Crystal	Case	Functional	Remark	Adsorption energy of the reacted state relative to the gas-phase molecule (negative if exothermic) [eV]
dimethylaminosilane (DMAS) adsorbed on a bare Ir(111) slab	coverage 0.98 per nm², reacted: split into SiC2H6N (on Ir) and 3 × H (on Ir), 3 Si-H bonds opened	vdW-DF2	the same calculation in r2SCAN+rVV10 missed its lab check	-2.21
Pt(MeCp)Me3 adsorbed on bare NiSi(010), in the setting Pnma, whose b is the shortest axis	coverage 0.89 per nm², reacted: split into PtC8H13 (on Si) and CH3 (on Si), 1 Pt-C bond opened	r2SCAN+rVV10	not checked against measurements; the thin slab distorts; the surface is metastable, as it has a lower form; other products may be lower	-3.02
NH adsorbed on α-cristobalite SiO₂(101) with 2.4 × 10¹⁴ OSiMe3 and 2.4 × 10¹⁴ OH per cm²	coverage 0.61 per nm², reacted: CH4N (with CH3 from the surface, on Si)	ωB97M-V//r2SCAN+rVV10	not checked against measurements; one of several forms of this termination; other products may be lower	-4.49
SiHCl3 adsorbed on Si(100)-(2×1), with one OH and one H on each dimer, and every OH on the same side of the row	coverage 0.85 per nm², reacted: split into SiOH2Cl2 (with OH from the surface, unbound) and Cl (on Si), 1 Si-Cl bond opened	rev-vdW-DF2//r2SCAN+rVV10	not checked against measurements; other products may be lower	-0.83
H₂S on clean amorphous HfO₂	coverage 0.84 per nm², reacted: split into SH (on Hf) and H (on O), 1 S-H bond opened	RPBE-D3//r2SCAN+rVV10	not checked against measurements; one small patch, and a learned potential made the glass; other products may be lower	-1.70
SiBr₄/RuAl(110) adsorption system with a bare substrate	coverage 1.00 per nm², reacted: split into SiBr (on Ru), 2 × Br (on Al and Ru) and Br (on Ru), 3 Br-Si bonds opened	vdW-DF2	the same calculation in r2SCAN+rVV10 missed its lab check; other products may be lower	-3.31
ZrCl4 adsorbed on fluorinated wurtzite ZnO(10-10), with 11.9 F per nm²	coverage 0.75 per nm², reacted: split into ZrF2Cl3 (with F2 from the surface, on O and Zn) and Cl (on Zn), 1 Zr-Cl bond opened	r2SCAN+rVV10	not checked against measurements; the surface is metastable, as it has a lower form; other products may be lower	-2.85
CF₂ adsorbate on a bare α-Al₂O₃(0001) slab	coverage 0.73 per nm², reacted: split into CF (on Al and O) and F (on Al), 1 C-F bond opened	rev-vdW-DF2//r2SCAN+rVV10	not checked against measurements; other products may be lower	-2.56
AlMe3 adsorbed on bare β-Ga2O3(010)	coverage 0.73 per nm², reacted: split into AlC2H6 (on Ga and O) and CH3 (on Ga), 1 Al-C bond opened	RPBE-D3//r2SCAN+rVV10	not checked against measurements; counts from the monomer, though the vapour can be largely dimers; the surface is metastable, as it has a lower form; other products may be lower	-4.09
In(NMe2)3 adsorbed on hydroxylated bixbyite In2O3(111), with 3.4 bridging OH per nm²	coverage 0.56 per nm², reacted: InC6H19N3 (with H from the surface, on In and O)	RPBE-D3//r2SCAN+rVV10	not checked against measurements; counts from the monomer, though the vapour can be largely dimers; other products may be lower	-2.63
acetylacetone (enol) adsorbed on bare monoclinic ZrO2(-111)	coverage 0.75 per nm², reacted: split into C5H7O2 (on Zr) and H (on O), 1 O-H bond opened	rev-vdW-DF2//r2SCAN+rVV10	other products may be lower	-2.28
adsorption structure of SiH₂I₂ on unterminated cubic TaN(100), distorted	coverage 0.65 per nm², reacted: split into SiH2I (on Ta) and I (on Ta), 1 I-Si bond opened	r2SCAN+rVV10	this method missed its lab check; the thin slab distorts; the surface is metastable, as it has a lower form; other products may be lower	-3.74